First-principles data

Mg14SnTe16 [Cm] by r²SCAN+rVV10 → modulus of rigidity 13 GPa, Young's modulus 33 GPa